Calculations on the gas-phase dissociative electron attachment e⁻ + YEt2(OH) → YEt(OH)⁻ + C2H5 with CCSD(T)//ωB97X-D3(BJ) (remark: not checked against measurements) yield a minimum energy thermochemically required for the reaction at 0 K of 1.68 eV. Calculations on the gas-phase ion-pair formation e⁻ + Ti(OMe)4(AsH3) → Ti(OMe)3(AsH3)⁺ + OCH3⁻ + e⁻ with PBE0-D3(BJ)//ωB97X-D3(BJ) (remark: not checked against measurements) yield a minimum energy thermochemically required for the reaction at 0 K of 7.72 eV. With ωB97M-V//ωB97X-D3(BJ), we obtain for the gas-phase dissociative electron attachment e⁻ + TeMe(OtBu) → TeMe⁻ + OtBu (remark: not checked against measurements) a minimum energy thermochemically required for the reaction at 0 K of 0.54 eV. With CCSD(T)//ωB97X-D3(BJ), we obtain for the gas-phase dissociative electron attachment e⁻ + SnEt2Cl2 → SnEt2Cl⁻ + Cl (remark: not checked against measurements) a minimum energy thermochemically required for the reaction at 0 K of 1.73 eV. With CCSD(T)//ωB97X-D3(BJ), we obtain for the gas-phase dissociative electron attachment e⁻ + CrOF4 → CrF4 + O⁻ (remark: not checked against measurements; some of this molecule's thresholds have a large triples correction) a minimum energy thermochemically required for the reaction at 0 K of 0.79 eV. Calculations on the gas-phase dissociative electron attachment e⁻ + IrH(chd) → Ir(chd)⁻ + H (chd: 1,3-cyclohexadiene) with CCSD(T)//ωB97X-D3(BJ) (remark: not checked against measurements; some of this molecule's thresholds have a large triples correction) yield a minimum energy thermochemically required for the reaction at 0 K of 3.02 eV. Calculations on the gas-phase dissociative electron attachment e⁻ + YH(tBu)2 → Y(tBu)2 + H⁻ with ωB97M-V//ωB97X-D3(BJ) (remark: not checked against measurements) yield a minimum energy thermochemically required for the reaction at 0 K of 2.42 eV. Calculations on electron-impact dissociative ionization of gaseous AsCl2(hmds) to neutral AsCl2 and a rearranged hmds⁺ cation, with 2 electrons leaving (hmds: bis(trimethylsilyl)amido) with ωB97M-V//ωB97X-D3(BJ) (remark: not checked against measurements) yield a minimum energy thermochemically required for the reaction at 0 K of 8.76 eV. Calculations on the gas-phase dissociative ionization e⁻ + ZrCp(NH2)2 → Zr(NH2)2 + Cp⁺ + 2 e⁻ with CCSD(T)//ωB97X-D3(BJ) (remark: not checked against measurements; a ground state's spin is unsure) yield a minimum energy thermochemically required for the reaction at 0 K of 13.09 eV. Calculations on the gas-phase dissociative ionization e⁻ + CoCl2(NHMe2) → CoCl(NHMe2) + Cl⁺ + 2 e⁻ with CCSD(T)//ωB97X-D3(BJ) (remark: not checked against measurements) yield a minimum energy thermochemically required for the reaction at 0 K of 16.68 eV. With B2GP-PLYP-D3(BJ)//ωB97X-D3(BJ), we obtain for the gas-phase dissociative electron attachment e⁻ + Se(OH)(OtBu) → Se(OtBu)⁻ + OH (remark: not checked against measurements) a minimum energy thermochemically required for the reaction at 0 K of 1.06 eV. With ωB97M-V//ωB97X-D3(BJ), we obtain for the gas-phase dissociative ionization e⁻ + In(NMe2)2 → In(NMe2) + NMe2⁺ (rearranged) + 2 e⁻ (remark: not checked against measurements) a minimum energy thermochemically required for the reaction at 0 K of 6.35 eV. With B2GP-PLYP-D3(BJ)//ωB97X-D3(BJ), we obtain for the gas-phase dissociative ionization e⁻ + Pt(CO)3(PMe3) → Pt(CO)2(PMe3)⁺ + CO + 2 e⁻ (remark: not checked against measurements) a minimum energy thermochemically required for the reaction at 0 K of 7.94 eV. With PBE0-D3(BJ)//ωB97X-D3(BJ), we obtain for the gas-phase dissociative ionization e⁻ + VHEt3 → VEt3 + H⁺ + 2 e⁻ (remark: not checked against measurements) a minimum energy thermochemically required for the reaction at 0 K of 15.69 eV. Calculations on the gas-phase ion-pair formation e⁻ + AsMe2(NHtBu) → AsMe(NHtBu)⁺ + CH3⁻ + e⁻ with PBE0-D3(BJ)//ωB97X-D3(BJ) (remark: not checked against measurements) yield a minimum energy thermochemically required for the reaction at 0 K of 8.93 eV. With r2SCAN-D4//ωB97X-D3(BJ), we obtain for the gas-phase dissociative ionization e⁻ + Te(NHMe)(NEtMe) → Te(NEtMe)⁺ + NHMe + 2 e⁻ (remark: not checked against measurements; a ground state's spin is unsure) a minimum energy thermochemically required for the reaction at 0 K of 9.04 eV. Calculations on the gas-phase dissociative electron attachment e⁻ + Pd(OH)(hfac) → Pd(OH) + hfac⁻ (hfac: hexafluoroacetylacetonato) with r2SCAN-D4//ωB97X-D3(BJ) (remark: not checked against measurements) yield a minimum energy thermochemically required for the reaction at 0 K of -0.63 eV. With CCSD(T)//ωB97X-D3(BJ), we obtain for the gas-phase EI fragmentation HfCl4(PH3) + e⁻ → [HfCl3(PH3)]⁺ + Cl + 2e⁻ (remark: not checked against measurements) a minimum energy thermochemically required for the reaction at 0 K of 11.19 eV. Calculations on the gas-phase dissociative ionization e⁻ + Ge(NH2)(dmamp) → Ge(dmamp)⁺ + NH2 + 2 e⁻ (dmamp: 1-dimethylamino-2-methyl-2-propoxo) with r2SCAN-D4//ωB97X-D3(BJ) (remark: not checked against measurements) yield a minimum energy thermochemically required for the reaction at 0 K of 8.56 eV. Calculations on the gas-phase dissociative ionization e⁻ + CrO2Et2 → CrO2Et + C2H5⁺ + 2 e⁻ with PBE0-D3(BJ)//ωB97X-D3(BJ) (remark: not checked against measurements; the double hybrid and the other functionals disagree) yield a minimum energy thermochemically required for the reaction at 0 K of 9.93 eV. With r2SCAN-D4//ωB97X-D3(BJ), we obtain for the gas-phase dissociative ionization e⁻ + CrCp(CO)2(NO) → Cr(CO)2(NO)⁺ + Cp + 2 e⁻ (remark: not checked against measurements; the double hybrid and the other functionals disagree; a ground state's spin is unsure) a minimum energy thermochemically required for the reaction at 0 K of 12.30 eV. Calculations on the gas-phase dissociative ionization e⁻ + TaF4(SMe) → TaF4 + SMe⁺ (rearranged) + 2 e⁻ with B2GP-PLYP-D3(BJ)//ωB97X-D3(BJ) (remark: not checked against measurements) yield a minimum energy thermochemically required for the reaction at 0 K of 11.27 eV. With PBE0-D3(BJ)//ωB97X-D3(BJ), we obtain for the gas-phase dissociative ionization e⁻ + MnCp(CO)2(PF3) → MnCp(CO)2 + PF3⁺ + 2 e⁻ (remark: not checked against measurements; the double hybrid and the other functionals disagree; a ground state's spin is unsure) a minimum energy thermochemically required for the reaction at 0 K of 13.12 eV. Calculations on the gas-phase dissociative ionization e⁻ + BMe3(NHMe2) → BMe3 + HNMe2⁺ + 2 e⁻ with ωB97M-V//ωB97X-D3(BJ) (remark: not checked against measurements) yield a minimum energy thermochemically required for the reaction at 0 K of 8.92 eV. Calculations on the gas-phase dissociative electron attachment e⁻ + Mo(vtms)(CO)5 → Mo(vtms)(CO)4⁻ + CO (vtms: vinyltrimethylsilane) with r2SCAN-D4//ωB97X-D3(BJ) (remark: not checked against measurements) yield a minimum energy thermochemically required for the reaction at 0 K of -0.34 eV. Calculations on the gas-phase dissociative ionization e⁻ + GaMe3(thf) → GaMe2(thf)⁺ + CH3 + 2 e⁻ (thf: tetrahydrofuran) with B2GP-PLYP-D3(BJ)//ωB97X-D3(BJ) (remark: not checked against measurements) yield a minimum energy thermochemically required for the reaction at 0 K of 7.88 eV. With CCSD(T)//ωB97X-D3(BJ), we obtain for the capture of a free electron by vapor-phase WCl5(OH) with dissociation to WCl5⁻ + OH (remark: not checked against measurements; some of this molecule's thresholds have a large triples correction) a minimum energy thermochemically required for the reaction at 0 K of -0.57 eV. Calculations on the gas-phase ion-pair formation e⁻ + Hf(iPr)Cl3 → Hf(iPr)Cl2⁺ (rearranged) + Cl⁻ + e⁻ with CCSD(T)//ωB97X-D3(BJ) (remark: not checked against measurements) yield a minimum energy thermochemically required for the reaction at 0 K of 8.51 eV. Calculations on the gas-phase dissociative electron attachment e⁻ + Sn(hmds)(OH) → Sn(hmds)⁻ + OH (hmds: bis(trimethylsilyl)amido) with B2GP-PLYP-D3(BJ)//ωB97X-D3(BJ) (remark: not checked against measurements) yield a minimum energy thermochemically required for the reaction at 0 K of 2.95 eV. Calculations on the dissociative (e,2e) ionization of gas-phase MnH(CO)4 to CO⁺ and neutral MnH(CO)3 with CCSD(T)//ωB97X-D3(BJ) (remark: not checked against measurements; some of this molecule's thresholds have a large triples correction; a ground state's spin is unsure; spin-contaminated) yield a minimum energy thermochemically required for the reaction at 0 K of 15.86 eV. Calculations on the gas-phase dissociative electron attachment e⁻ + GeEtCl3 → GeEtCl2 + Cl⁻ with CCSD(T)//ωB97X-D3(BJ) (remark: not checked against measurements) yield a minimum energy thermochemically required for the reaction at 0 K of 0.53 eV. With CCSD(T)//ωB97X-D3(BJ), we obtain for the gas-phase dissociative ionization e⁻ + TeMe(SMe) → TeMe + SMe⁺ (rearranged) + 2 e⁻ (remark: not checked against measurements) a minimum energy thermochemically required for the reaction at 0 K of 9.99 eV.